r²SCAN+rVV10 predicts that a surface Zr atom (bonded to 6 O, and to N of the adsorbate; 1.2 Å below the adsorbate-free surface's top heavy atom) beside reacted trisilylamine (split into SiH3 (on O) and H6NSi2 (on Zr)) on bare monoclinic ZrO2(-111) (coverage 0.75 per nm²) (remark: other products may be lower) has a shortest Zr–O bond length of 2.07 Å, a length of the longest zirconium–oxygen bond of 2.33 Å and a Zr–N(ads) bond length of 2.18 Å.